Relaxed structures from a DFT study of interstitial Cu at the Cd core of the Frank partial of interstitial type in CdTe (F-43m)

They can include metastable forms and reference structures, such as a clean host or a free molecule. Learned potentials proposed many of the starting structures, and made any amorphous part.

The defect in the dipole's cell (Cd312CuTe312, charge +1), relaxed in r2SCAN:
625
Lattice="24.1519 -24.6526 0.0031 23.9229 24.6526 -0.1369 0 0 18.5481" pbc="T T T"
Cd 41.726 2.258 -0.063
Te 25.323 3.316 -0.056
Te 33.58 3.342 -0.087
Cd 28.044 4.234 -0.075
Te 41.422 5.054 -0.124
Cd 35.81 5.209 -0.061
Te 19.878 7.146 -0.061
Te 28.07 7.088 -0.094
Cd 22.604 8.015 -0.076
Te 22.686 10.867 -0.092
Cd 25.381 11.791 -0.106
Cd 17.42 12.199 -0.076
Te 27.937 -15.621 -0.026
Cd 30.628 -14.772 -0.023
Te 14.692 -12.495 0.01
Te 30.637 -11.954 -0.027
Te 22.649 -11.825 -0.024
Cd 33.406 -11.364 -0.028
Cd 17.265 -11.24 -0.009
Cd 25.318 -10.85 -0.031
Te 9.513 -9.487 -0.001
Te 33.363 -8.508 -0.031
Te 17.364 -8.398 -0.007
Cd 12.053 -8.154 0.026
Te 25.346 -8.01 -0.033
Cd 36.141 -7.993 -0.031
Cd 19.942 -7.156 -0.022
Cd 28.048 -7.115 -0.036
Cd 6.77 -5.11 0.012
Te 36.087 -5.107 -0.018
Te 19.967 -4.296 -0.021
Te 28.105 -4.262 -0.036
Cd 30.845 -3.457 -0.038
Cd 22.64 -3.303 -0.028
Te 6.717 -2.291 -0.002
Te 30.843 -0.557 -0.03
Te 22.619 -0.445 -0.033
Cd 17.058 0.32 -0.029
Cd 25.335 0.464 -0.023
Te 17.028 3.334 0.019
Cd 19.755 4.262 -0.036
Te 11.868 8.556 0.023
Cd 14.706 8.775 -0.03
Te 14.644 11.647 -0.049
Te 12.225 -5.328 0.052
Cd 11.832 5.798 0.293
Cd 37.838 2.022 0.84
Te 8.08 1.552 2.007
Te 43.128 -2.35 2.132
Cd 40.512 -1.412 2.112
Cd 13.669 -1.027 2.096
Cd 39.928 5.771 2.147
Te 40.241 -5.804 2.2
Cd 42.999 -5.162 2.184
Te 16.008 -4.673 2.238
Cd 8.059 -1.246 2.228
Te 35.06 -0.819 2.178
Te 40.285 1.379 2.176
Cd 5.377 2.387 2.179
Cd 45.54 2.402 2.166
Te 12.874 4.112 2.233
Cd 32.137 4.295 2.226
Te 37.384 4.46 2.16
Te 23.978 7.083 2.244
Te 32.118 7.19 2.206
Cd 26.686 8.016 2.225
Cd 34.545 8.732 2.205
Te 26.742 10.865 2.213
Te 18.651 11.088 2.244
Te 34.686 11.565 2.199
Cd 21.384 11.865 2.23
Cd 29.411 11.882 2.196
Te 21.416 14.703 2.211
Te 29.465 14.737 2.189
Cd 24.111 15.597 2.2
Cd 16.096 16.026 2.225
Cd 32.048 15.954 2.187
Te 24.109 18.431 2.182
Cd 26.766 19.406 2.181
Cd 24.134 23.217 2.16
Te 24.233 -23.264 2.285
Te 21.405 -19.441 2.309
Cd 24.033 -18.418 2.298
Te 16.022 -16.07 2.308
Te 31.935 -15.755 2.284
Te 23.982 -15.594 2.296
Cd 18.623 -14.901 2.301
Cd 26.639 -14.627 2.287
Te 34.697 -12.357 2.314
Te 18.664 -12.069 2.302
Te 26.652 -11.797 2.289
Cd 13.296 -11.736 2.337
Cd 21.277 -10.924 2.292
Cd 29.352 -10.922 2.287
Te 37.439 -9.057 2.286
Te 21.319 -8.077 2.291
Te 29.387 -8.083 2.282
Cd 15.948 -7.529 2.281
Cd 32.139 -7.345 2.278
Cd 23.989 -7.079 2.288
Te 8.227 -5.867 2.307
Te 32.189 -4.466 2.277
Te 24.037 -4.227 2.281
Cd 34.976 -3.804 2.29
Cd 18.563 -3.39 2.298
Cd 26.742 -3.313 2.285
Te 2.846 -2.41 2.319
Te 18.51 -0.504 2.295
Te 26.772 -0.458 2.282
Cd 29.494 0.444 2.31
Cd 21.212 0.48 2.282
Te 21.176 3.342 2.282
Te 29.453 3.304 2.251
Cd 23.914 4.232 2.266
Cd 15.66 4.597 2.262
Te 5.056 5.2 2.272
Cd 7.703 6.089 2.276
Te 15.853 7.515 2.276
Cd 18.605 8.227 2.259
Cd 13.352 12.728 2.274
Te 13.431 -8.9 2.363
Cd 10.799 -4.599 2.366
Cd 10.549 9.47 2.374
Te 10.874 -1.761 2.459
Cd 37.078 0.042 4.127
Te 39.034 -2.052 4.409
Te 44.245 1.394 4.446
Cd 11.79 5.471 4.441
Cd 38.914 -4.852 4.524
Cd 44.389 -1.415 4.47
Te 4.017 1.434 4.486
Cd 41.596 2.304 4.537
Cd 8.976 2.359 4.535
Te 33.565 3.344 4.547
Te 41.367 5.092 4.476
Te 28.061 7.089 4.549
Te 35.997 7.893 4.466
Cd 30.732 8.107 4.533
Cd 38.513 9.288 4.491
Te 22.691 10.869 4.549
Te 30.775 10.978 4.522
Cd 25.388 11.795 4.534
Cd 33.297 12.34 4.528
Te 25.435 14.639 4.518
Te 17.375 15.003 4.549
Cd 28.1 15.631 4.509
Cd 20.123 15.699 4.529
Te 20.128 18.522 4.507
Te 28.111 18.473 4.492
Cd 22.813 19.412 4.5
Te 22.859 22.243 4.475
Cd 25.526 -22.244 4.562
Te 25.31 -19.419 4.609
Cd 20.074 -18.52 4.621
Cd 27.947 -18.444 4.595
Te 20.017 -15.71 4.621
Te 27.936 -15.623 4.598
Cd 30.621 -14.766 4.582
Cd 22.65 -14.651 4.612
Te 14.71 -12.53 4.636
Te 30.639 -11.945 4.601
Te 22.645 -11.819 4.613
Cd 33.398 -11.313 4.625
Cd 17.264 -11.227 4.61
Cd 25.316 -10.845 4.608
Te 33.364 -8.467 4.604
Te 17.348 -8.381 4.596
Te 25.356 -8.003 4.605
Cd 36.143 -7.949 4.598
Cd 19.94 -7.172 4.609
Cd 28.059 -7.102 4.602
Cd 6.8 -5.082 4.605
Te 36.087 -5.061 4.616
Te 19.981 -4.31 4.595
Te 28.127 -4.248 4.599
Cd 14.692 -3.929 4.63
Cd 30.869 -3.43 4.598
Cd 22.651 -3.302 4.596
Te 6.833 -2.25 4.572
Cd 4.148 -1.386 4.613
Te 30.952 -0.536 4.593
Te 22.643 -0.445 4.587
Cd 17.105 0.417 4.619
Cd 33.668 0.422 4.61
Cd 25.363 0.461 4.598
Te 25.328 3.314 4.583
Te 16.982 3.374 4.581
Cd 28.045 4.235 4.573
Cd 19.737 4.265 4.591
Cd 35.894 5.041 4.557
Te 8.983 5.164 4.599
Te 19.878 7.149 4.581
Cd 22.607 8.016 4.566
Te 11.852 8.316 4.626
Cd 14.658 8.741 4.58
Te 14.609 11.609 4.595
Cd 17.389 12.166 4.563
Te 9.507 -9.476 4.656
Cd 12.032 -8.111 4.682
Te 14.588 -1.071 4.682
Te 12.139 -5.278 4.753
Te 11.72 1.763 4.935
Cd 11.552 -1.096 5.085
Cd 37.71 2.012 5.802
Cd 40.491 -1.38 6.722
Cd 45.535 2.377 6.749
Te 40.232 -5.799 6.847
Cd 42.988 -5.151 6.827
Te 43.106 -2.342 6.787
Te 7.685 1.394 6.802
Cd 39.965 5.795 6.808
Te 32.129 7.176 6.847
Cd 34.596 8.658 6.797
Te 34.707 11.503 6.822
Cd 29.407 11.879 6.846
Te 29.457 14.733 6.832
Cd 24.109 15.601 6.834
Cd 32.03 15.97 6.835
Te 24.118 18.436 6.815
Cd 26.778 19.414 6.806
Cd 24.137 23.239 6.785
Te 24.261 -23.24 6.886
Te 21.385 -19.459 6.934
Te 29.218 -19.402 6.923
Cd 24.01 -18.432 6.917
Te 31.921 -15.71 6.913
Te 23.978 -15.606 6.924
Cd 18.621 -14.875 6.933
Cd 26.64 -14.647 6.92
Te 34.702 -12.394 6.92
Te 18.655 -12.045 6.935
Te 26.643 -11.815 6.923
Cd 21.275 -10.917 6.932
Cd 29.342 -10.947 6.921
Te 37.425 -9.041 6.918
Te 21.317 -8.07 6.929
Te 29.369 -8.108 6.92
Cd 15.977 -7.6 6.942
Cd 32.114 -7.365 6.925
Cd 23.988 -7.073 6.921
Te 16.094 -4.748 6.928
Te 32.145 -4.497 6.924
Te 24.033 -4.222 6.917
Cd 18.608 -3.377 6.911
Cd 26.741 -3.311 6.915
Te 2.855 -2.398 6.913
Te 18.552 -0.499 6.912
Te 26.788 -0.456 6.91
Cd 29.528 0.426 6.913
Cd 21.238 0.484 6.899
Te 40.334 1.409 6.856
Cd 5.082 2.441 6.882
Te 21.17 3.346 6.907
Te 29.453 3.291 6.889
Cd 23.909 4.232 6.898
Cd 32.136 4.283 6.875
Te 37.392 4.555 6.906
Cd 7.726 6.151 6.907
Te 23.983 7.083 6.884
Te 15.829 7.501 6.913
Cd 26.69 8.013 6.876
Cd 18.599 8.227 6.898
Cd 10.553 9.414 6.914
Te 26.741 10.862 6.854
Te 18.643 11.086 6.887
Cd 21.378 11.866 6.865
Cd 13.344 12.745 6.912
Te 21.414 14.706 6.851
Cd 16.084 16.032 6.866
Te 16.024 -16.047 6.951
Cd 13.303 -11.774 6.953
Te 13.446 -8.939 6.971
Te 8.167 -5.854 6.956
Cd 34.93 -3.856 6.966
Cd 8.08 -1.419 6.956
Te 34.883 -0.904 6.963
Cd 15.919 4.549 6.971
Cd 10.694 -4.522 7.086
Te 12.99 4.727 7.097
Te 10.755 -1.753 7.602
Te 12.026 2.144 7.641
Cd 37.05 0.04 8.601
Te 14.541 -0.905 8.818
Cd 9.227 2.522 8.805
Te 39.005 -2.03 9.031
Cd 44.378 -1.418 9.123
Te 44.305 1.393 9.085
Te 41.381 5.085 9.135
Te 35.997 7.907 9.128
Cd 38.525 9.297 9.144
Cd 33.317 12.308 9.145
Cd 28.086 15.622 9.148
Te 28.08 18.46 9.135
Cd 22.822 19.423 9.131
Te 22.861 22.254 9.104
Cd 25.45 -22.232 9.239
Te 25.294 -19.408 9.238
Cd 27.933 -18.437 9.24
Te 20.02 -15.704 9.246
Te 27.938 -15.619 9.243
Cd 30.628 -14.768 9.248
Cd 22.655 -14.657 9.243
Te 30.64 -11.95 9.241
Te 22.647 -11.826 9.244
Cd 33.408 -11.354 9.241
Cd 25.316 -10.852 9.241
Te 33.364 -8.499 9.232
Te 25.346 -8.012 9.239
Cd 36.135 -7.942 9.242
Cd 19.94 -7.16 9.247
Cd 28.048 -7.117 9.239
Cd 38.895 -4.829 9.156
Te 19.967 -4.299 9.247
Te 28.103 -4.265 9.235
Cd 14.667 -3.749 9.155
Cd 30.838 -3.439 9.241
Cd 22.64 -3.304 9.234
Te 22.624 -0.446 9.225
Cd 17.058 0.318 9.24
Cd 25.343 0.46 9.213
Te 3.93 1.424 9.226
Cd 41.663 2.289 9.179
Te 25.327 3.312 9.215
Te 33.542 3.277 9.186
Cd 28.052 4.223 9.217
Cd 19.755 4.261 9.237
Cd 35.765 5.071 9.213
Te 9.066 5.261 9.217
Te 19.878 7.145 9.214
Te 28.077 7.08 9.19
Cd 22.604 8.014 9.2
Cd 30.758 8.09 9.186
Cd 14.708 8.78 9.243
Te 22.685 10.866 9.184
Te 30.784 10.964 9.16
Te 14.645 11.652 9.223
Cd 25.38 11.791 9.171
Cd 17.419 12.212 9.209
Te 25.424 14.634 9.154
Te 17.382 15.047 9.198
Cd 20.133 15.725 9.168
Te 20.13 18.547 9.15
Cd 20.079 -18.513 9.255
Te 14.694 -12.52 9.286
Cd 17.261 -11.25 9.265
Te 9.518 -9.503 9.273
Te 17.363 -8.405 9.264
Cd 12.056 -8.162 9.293
Te 12.228 -5.336 9.321
Cd 6.766 -5.106 9.288
Te 36.071 -5.059 9.292
Te 6.713 -2.287 9.273
Cd 4.052 -1.396 9.261
Te 30.871 -0.552 9.267
Cd 33.608 0.286 9.322
Te 17.028 3.332 9.292
Te 11.869 8.56 9.296
Cd 11.835 5.802 9.567
Cd 37.715 2.02 10.261
Te 8.079 1.554 11.278
Te 43.031 -2.311 11.427
Cd 40.411 -1.313 11.352
Cd 13.674 -1.028 11.366
Cd 5.376 2.389 11.447
Cd 45.523 2.395 11.411
Cd 24.124 23.22 11.432
Te 24.222 -23.261 11.548
Te 37.435 -9.046 11.547
Cd 15.946 -7.531 11.549
Cd 32.132 -7.367 11.547
Te 40.207 -5.741 11.506
Cd 42.973 -5.126 11.462
Te 16.007 -4.674 11.509
Te 32.161 -4.495 11.548
Cd 26.72 -3.331 11.548
Cd 8.063 -1.243 11.499
Te 26.717 -0.476 11.542
Cd 21.213 0.477 11.542
Te 40.285 1.466 11.469
Te 29.461 3.284 11.536
Te 12.874 4.115 11.507
Cd 23.915 4.226 11.536
Cd 32.173 4.253 11.508
Cd 15.66 4.597 11.535
Te 5.056 5.202 11.54
Cd 39.956 5.772 11.457
Cd 7.703 6.092 11.548
Te 23.979 7.078 11.517
Te 32.157 7.153 11.498
Te 15.852 7.516 11.549
Cd 26.686 8.012 11.501
Cd 18.604 8.228 11.533
Cd 34.618 8.657 11.469
Te 26.742 10.861 11.486
Te 18.651 11.089 11.521
Te 34.706 11.513 11.466
Cd 21.383 11.868 11.504
Cd 29.41 11.882 11.473
Cd 13.353 12.738 11.542
Te 21.417 14.706 11.483
Te 29.466 14.737 11.462
Cd 24.11 15.601 11.473
Cd 32.05 15.954 11.454
Cd 16.082 16.082 11.514
Te 24.109 18.434 11.452
Cd 26.765 19.409 11.453
Te 21.402 -19.444 11.566
Cd 24.03 -18.422 11.562
Te 16.027 -16.064 11.597
Te 31.936 -15.753 11.555
Te 23.978 -15.598 11.564
Cd 18.626 -14.902 11.569
Cd 26.636 -14.635 11.557
Te 34.699 -12.352 11.583
Te 18.666 -12.069 11.575
Te 26.646 -11.806 11.56
Cd 13.29 -11.745 11.605
Cd 21.277 -10.927 11.562
Cd 29.348 -10.936 11.558
Te 13.431 -8.906 11.63
Te 21.311 -8.081 11.563
Te 29.378 -8.1 11.556
Cd 23.979 -7.088 11.556
Te 8.23 -5.868 11.576
Cd 10.803 -4.6 11.634
Te 24.016 -4.238 11.551
Cd 34.924 -3.731 11.605
Cd 18.562 -3.391 11.567
Te 2.837 -2.407 11.592
Te 18.511 -0.505 11.564
Cd 29.428 0.42 11.55
Te 21.177 3.338 11.553
Te 37.325 4.545 11.57
Cd 10.549 9.475 11.646
Te 10.878 -1.761 11.727
Te 35.027 -0.809 11.671
Te 38.954 -1.916 13.728
Cd 44.371 -1.413 13.727
Cd 33.33 0.258 13.725
Te 44.29 1.398 13.733
Cd 41.662 2.346 13.736
Cd 11.789 5.473 13.715
Te 22.844 22.245 13.745
Cd 25.524 -22.243 13.821
Cd 38.86 -4.752 13.816
Te 6.838 -2.25 13.841
Te 4.017 1.436 13.754
Cd 8.973 2.36 13.807
Te 33.498 3.123 13.829
Cd 28.045 4.23 13.842
Te 41.411 5.122 13.769
Cu 36.713 5.535 13.843
Te 28.068 7.085 13.82
Cd 22.606 8.012 13.837
Te 36.092 7.963 13.763
Cd 30.745 8.096 13.796
Cd 38.546 9.377 13.777
Te 22.693 10.865 13.819
Te 30.78 10.969 13.79
Cd 25.387 11.794 13.804
Cd 17.386 12.176 13.833
Cd 33.304 12.333 13.773
Te 25.438 14.639 13.787
Te 17.373 15.016 13.815
Cd 28.102 15.633 13.78
Cd 20.123 15.706 13.797
Te 20.127 18.53 13.765
Te 28.115 18.474 13.76
Cd 22.815 19.413 13.77
Te 25.309 -19.419 13.874
Cd 20.12 -18.499 13.89
Cd 27.948 -18.447 13.865
Te 20.024 -15.695 13.895
Te 27.934 -15.627 13.87
Cd 30.62 -14.772 13.855
Cd 22.658 -14.651 13.885
Te 14.728 -12.464 13.916
Te 30.636 -11.953 13.875
Te 22.638 -11.823 13.886
Cd 33.397 -11.324 13.899
Cd 17.29 -11.199 13.886
Cd 25.309 -10.866 13.88
Te 9.511 -9.482 13.918
Te 33.361 -8.48 13.876
Te 17.349 -8.36 13.871
Cd 12.033 -8.11 13.948
Te 25.325 -8.029 13.879
Cd 36.142 -7.964 13.865
Cd 19.943 -7.165 13.883
Cd 28.028 -7.155 13.875
Cd 6.805 -5.081 13.874
Te 36.062 -5.079 13.879
Te 19.974 -4.307 13.87
Te 28.052 -4.309 13.874
Cd 14.694 -3.927 13.902
Cd 30.793 -3.549 13.863
Cd 22.645 -3.305 13.869
Cd 4.154 -1.384 13.878
Te 30.697 -0.67 13.892
Te 22.621 -0.449 13.86
Cd 17.11 0.415 13.891
Cd 25.334 0.46 13.866
Cd 36.396 2.818 13.867
Te 25.326 3.312 13.857
Te 16.982 3.372 13.854
Cd 19.737 4.26 13.863
Te 8.981 5.166 13.873
Te 19.878 7.144 13.852
Te 11.851 8.318 13.899
Cd 14.658 8.742 13.852
Te 14.609 11.61 13.863
Te 12.141 -5.276 14.023
Te 14.59 -1.069 13.953
Cd 36.954 0.09 13.954
Te 11.717 1.763 14.206
Cd 11.553 -1.096 14.354
Cd 40.498 -1.399 16.023
Cd 45.575 2.389 16.03
Cd 34.601 8.673 16.038
Cd 24.152 23.238 16.039
Te 40.231 -5.772 16.09
Cd 43 -5.163 16.096
Te 43.111 -2.351 16.061
Te 7.682 1.393 16.074
Te 40.491 1.402 16.102
Cd 32.168 4.259 16.134
Te 37.379 4.705 16.127
Cd 40.042 5.818 16.111
Te 32.149 7.157 16.101
Cd 26.686 8.015 16.138
Te 26.741 10.864 16.124
Te 34.698 11.526 16.085
Cd 21.38 11.862 16.134
Cd 29.408 11.882 16.107
Te 21.418 14.702 16.113
Te 29.459 14.736 16.101
Cd 24.114 15.597 16.103
Cd 32.035 15.968 16.097
Cd 16.083 16.051 16.125
Te 24.126 18.432 16.08
Cd 26.785 19.412 16.076
Te 24.291 -23.242 16.161
Te 21.405 -19.452 16.209
Te 29.213 -19.403 16.198
Cd 24.031 -18.43 16.194
Te 16.041 -16.028 16.237
Te 31.919 -15.712 16.188
Te 23.981 -15.606 16.2
Cd 18.638 -14.868 16.217
Cd 26.643 -14.653 16.197
Te 34.702 -12.396 16.197
Te 18.663 -12.039 16.213
Cd 13.29 -11.754 16.23
Te 26.637 -11.823 16.199
Cd 29.338 -10.965 16.198
Cd 21.281 -10.916 16.21
Te 37.432 -9.052 16.183
Te 13.44 -8.92 16.248
Te 21.31 -8.071 16.206
Te 29.356 -8.128 16.196
Cd 15.974 -7.592 16.221
Cd 32.105 -7.406 16.203
Cd 23.98 -7.079 16.199
Te 8.169 -5.855 16.226
Te 16.091 -4.741 16.205
Te 32.116 -4.541 16.195
Te 24.013 -4.23 16.197
Cd 34.896 -3.912 16.224
Cd 18.607 -3.376 16.19
Cd 26.72 -3.325 16.198
Te 2.868 -2.4 16.179
Cd 8.082 -1.419 16.228
Te 34.854 -0.978 16.181
Te 18.549 -0.497 16.19
Te 26.715 -0.47 16.199
Cd 29.426 0.437 16.214
Cd 21.237 0.483 16.182
Cd 5.077 2.44 16.154
Te 21.168 3.345 16.182
Te 29.46 3.294 16.159
Cd 23.906 4.23 16.172
Cd 15.918 4.547 16.244
Cd 7.723 6.148 16.182
Te 23.981 7.081 16.155
Te 15.827 7.5 16.185
Cd 18.598 8.223 16.168
Cd 10.551 9.411 16.19
Te 18.644 11.082 16.151
Cd 13.348 12.734 16.185
Cd 10.697 -4.522 16.358
Cd 37.748 1.892 16.386
Te 12.989 4.724 16.37
Te 10.757 -1.752 16.872
Te 12.023 2.141 16.912
Te 14.54 -0.901 18.097
Cd 9.223 2.519 18.078
Cd 36.848 -0.281 18.159
Te 39.036 -2.065 18.344
Cd 38.904 -4.876 18.427
Cd 14.666 -3.746 18.434
Cd 44.428 -1.422 18.368
Cd 33.505 0.404 18.424
Te 44.364 1.387 18.371
Te 35.958 8.021 18.419
Cd 30.751 8.098 18.413
Cd 38.521 9.327 18.412
Te 30.781 10.97 18.424
Cd 33.307 12.326 18.404
Te 25.425 14.634 18.427
Te 17.388 15.034 18.444
Cd 28.089 15.621 18.42
Cd 20.141 15.707 18.435
Te 20.147 18.529 18.41
Te 28.081 18.459 18.409
Cd 22.836 19.412 18.399
Te 22.901 22.242 18.366
Cd 25.46 -22.233 18.524
Te 25.295 -19.41 18.521
Cd 20.109 -18.513 18.533
Cd 27.935 -18.439 18.519
Te 20.028 -15.706 18.531
Cd 22.661 -14.656 18.521
Cd 4.056 -1.4 18.533
Te 3.938 1.42 18.504
Te 9.063 5.259 18.491
